| compound | symmetry | case | theory | result |
|---|---|---|---|---|
| Au8PdMg3 | P-4m2 | on the lattice of Mg3PdCu8 | PBEsol | density of states within about 0.4 eV of the Fermi energy 0.252 states/eV per atom |
| InScY2N4 | P2/m | -0.8% biaxial strain in the (001) plane | PBEsol | lowest ω_opt(Γ) (< 0 if imaginary) 105.0 1/cm |